Computed values

Formula, Symmetry, Functional, Shortest Zr–neighbor distance in the first coordination shell [Å], Maximum distance from Zr to its first-shell neighbors [Å]
Zr2SSe2Te, #8, r2SCAN+D3(BJ), 2.563, 2.904